First-principles data

With r²SCAN, we obtain for P2 S1 Se1 Si2 Ti1 (No. 62) a formation energy of -0.70 eV per atom.
Calculations on Hf3CuBe5 (Cmc21) with r²SCAN yield a formation energy of -0.17 eV per atom.
Calculations on KBiNiO3 (P21/m) with r²SCAN yield a formation energy of -1.25 eV per atom.
Calculations on YZr2O5Cl (P21/c) with r2SCAN+rVV10 yield a formation energy of -3.69 eV per atom.
Calculations on PtCu6Ga (Fm-3m) with r²SCAN yield a formation energy of -0.13 eV per atom.
With r2SCAN+U, we obtain for Fe3Al2Si3O12 (Cc) a formation energy of -2.71 eV per atom. As measured, Fe3Al2Si3O12 (almandine, Ia-3d) has a formation enthalpy of -1267.2 kcal/mol.
With r2SCAN+rVV10, we obtain for ikunolite (Bi$_{4}$S$_{3}$) a formation energy of -0.28 eV per atom.
Calculations on As3 C14 Cs2 (No. 2) with r2SCAN+rVV10 yield a formation energy of -0.12 eV per atom.
With r²SCAN, we obtain for ordered BeSe$_{0.25}$S$_{0.75}$ (No. 31) a formation energy of -1.14 eV per atom.
With r²SCAN, we obtain for PmTa25C26 (R-3) a formation energy of -0.65 eV per atom.
With HSE06, we obtain for plumbous fluoride (No. 136) a formation energy of -2.34 eV per atom. In the lab, PbF2 (orthorhombic, Pnma) shows a formation enthalpy of -2.294 eV/atom.
Calculations on Ca2HfZrO6 (P21/c) with r²SCAN yield a formation energy of -3.64 eV per atom.
Calculations on F8 Nb1 Tl1 (No. 2) with r2SCAN+rVV10 yield a formation energy of -2.79 eV per atom.
Calculations on Pd30Zn4As (Amm2) with r²SCAN yield a formation energy of -0.17 eV per atom.
Calculations on N12 Th3 W4 (No. 204) with r²SCAN yield a formation energy of -1.01 eV per atom.
Calculations on Bi1 Ca2 O6 Ta1 (No. 146) with r²SCAN yield a formation energy of -2.81 eV per atom.
Calculations on KTiO(OH)3 (R-3) with HSE06 yield a formation energy of -1.90 eV per atom.
With r²SCAN, we obtain for Ir5 Os2 W5 (No. 10) a formation energy of -0.24 eV per atom.
Calculations on CsSc12As6Te9 (P-62m) with r2SCAN+rVV10 yield a formation energy of -1.48 eV per atom.
Calculations on Cs2ThSe3 (P21/m) with HSEsol yield a formation energy of -1.74 eV per atom.
With r²SCAN, we obtain for ordered TiGe$_{0.5}$Si$_{0.5}$ (No. 31) a formation energy of -0.70 eV per atom.
With r²SCAN, we obtain for As1 Bi3 O6 (No. 11) a formation energy of -1.29 eV per atom.
With r2SCAN+rVV10, we obtain for ordered Cu$_{2}$Te$_{0.5}$S$_{0.5}$ (No. 20) a formation energy of -0.04 eV per atom.
With r2SCAN+U, we obtain for O16 V7 Zn1 (No. 81) a formation energy of -2.30 eV per atom.